| Crystal | System | Functional | Remark | Result |
|---|---|---|---|---|
| Pca2_1 HfO2 (100) slab in vacuum (6 cation layers) | bulk P along [001], HF surface density of 1 per 25 Å² on each of the two faces | HSE06 on r2SCAN+rVV10 geometries | this method missed its lab check; sensitive to the arrangement of H; the k-mesh can miss a band edge | depth of the bulk valence band maximum below the average of the two surface vacuum levels 8.85 eV |
| vacuum-separated ZrO2 (-101) slab containing 8 cation layers and constructed from the monoclinic structure (space group P21/c) | no adsorbates | HSE06 on r2SCAN+rVV10 geometries | this method missed its lab check; the k-mesh can miss a band edge | depth of the bulk valence band maximum below the average of the two surface vacuum levels 7.34 eV |
| Pca2_1 Hf0.5Zr0.5O2 (011) slab in vacuum (8 cation layers) | polarization along c, alternating Hf and Zr planes, 3 O replaced by NH per 37 Å² cell on each surface | HSE06 on r2SCAN+rVV10 geometries | not checked against measurements; it may have no barrier to the lower form; sensitive to the arrangement of H; only metastable; the k-mesh can miss a band edge | ionisation potential at the positive polar surface 4.58 eV; ionisation potential at the negatively polarised face 5.40 eV; depth of the conduction band minimum below the vacuum level of the positive polar face 0.85 eV; electron affinity χ of the negatively poled surface 1.67 eV; theoretical energy band gap (counting any surface states) 3.73 eV |